* Ag3 Li1(100) surface (space group I4/mmm), slab thickness = 6.0 Å: PET-OMAD-S (machine-learned potential) E$_{surf}$ 0.99 J/m^2